DFT results

CHCHCCH(ads) on Ru(10-15) was studied in RPBE//rev-vdW-DF2 (remark: the same calculation in rev-vdW-DF2 missed its lab check), where its formation energy (against CH4(g) and H2(g)) equals 4.79 eV.